Calculated properties

WF6 on β-Si3N4(0001) with surface coverages of 6.0 OH/nm² and 6.0 NH/nm², intact molecule, surface coverage 0.67 nm^-2 by ωB97M-V//r2SCAN+rVV10 (remark: not checked against measurements; the surface is metastable, as it has a lower form; a bond of the surface opens) -> E_slab+ads − E_slab − E_ads,free -0.71 eV
C2H6 on the (111) surface of nickel by optB88-vdW//rev-vdW-DF2 (remark: the same calculation in rev-vdW-DF2 missed its lab check) -> chemisorption or physisorption energy (negative if bound) -0.30 eV, formation energy w.r.t. CH4(g) + H2(g) 0.41 eV
BF3 on AlN(0001), top Al atoms three-quarters NH2-terminated and one-quarter NH3-terminated, intact molecule, surface coverage 1.00 nm^-2 by rev-vdW-DF2//r2SCAN+rVV10 (remark: not checked against measurements; the slab has an unscreened polarization field) -> E_slab+ads − E_slab − E_ads,free -1.00 eV
clean monoclinic ZrO2(-111) substrate after O2 adsorption, intact molecule, surface coverage 0.75 nm^-2 by rev-vdW-DF2//r2SCAN+rVV10 (remark: not checked against measurements) -> E_slab+ads − E_slab − E_ads,free -0.20 eV
HBr adsorbed on Mo(110) precovered with 8.0 N per nm², 1.12 nm² cell by r2SCAN+rVV10//rev-vdW-DF2 (remark: the same calculation in rev-vdW-DF2 missed its lab check on clean surfaces) -> chemisorption or physisorption energy (negative if bound) -0.36 eV
HfBr4/a-SiO2 (2.1 OSiMe3 nm⁻², 2.1 OH nm⁻²), intact molecule, surface coverage 0.69 nm^-2 by RPBE-D3//r2SCAN+rVV10 (remark: not checked against measurements; distant slab atoms move, so it may depend on the cell's size; one small patch, and a learned potential made the glass; the surface is metastable, as it has a lower form) -> E_slab+ads − E_slab − E_ads,free -0.99 eV
O2_ad on the ruthenium (0001) facet already bearing Cp ligands at a surface density of 1.3 nm⁻², cell cross-section 1.59 nm^2 by r2SCAN+rVV10//rev-vdW-DF2 (remark: the same calculation in rev-vdW-DF2 missed its lab check on clean surfaces; an adsorbed state may be short-lived; it may split as it lands) -> chemisorption or physisorption energy (negative if bound) -2.32 eV
trifluoroacetylacetone (enol) adsorbed on amorphous HfO2 with 6.7 OH per nm², intact molecule, surface coverage 0.84 nm^-2 by rev-vdW-DF2//r2SCAN+rVV10 (remark: not checked against measurements; one small patch, and a learned potential made the glass; at best metastable, as a reacted form is lower in r2SCAN+rVV10) -> E_slab+ads − E_slab − E_ads,free -1.03 eV
C2H5OH adsorbed on bare Cu(100), intact molecule, surface coverage 0.99 nm^-2 by vdW-DF2 (remark: the same calculation in r2SCAN+rVV10 missed its lab check) -> E_slab+ads − E_slab − E_ads,free -0.44 eV
atomic N adsorbate on Si(111) capped with one H per top Si atom, adsorbate density 0.87 nm^-2 by ωB97M-V//r2SCAN+rVV10 (remark: not checked against measurements; at best metastable, as a reacted form is lower in r2SCAN+rVV10; a bond of the surface opens) -> E_slab+ads − E_slab − E_ads,free -3.99 eV, energy of adsorption from half an isolated N2 molecule 1.01 eV
H2O2 adsorbate on a hydroxylated α-Al2O3(0001) surface with a bridging OH coverage of 15.3 per nm², intact molecule, surface coverage 0.73 nm^-2 by r2SCAN+rVV10 (remark: not checked against measurements) -> E_slab+ads − E_slab − E_ads,free -0.81 eV
HNEtMe adsorbed on Ir(111), with a quarter layer of O in fcc hollows (2×2), intact molecule, surface coverage 0.98 nm^-2 by rev-vdW-DF2 (remark: not checked against measurements) -> E_slab+ads − E_slab − E_ads,free -1.60 eV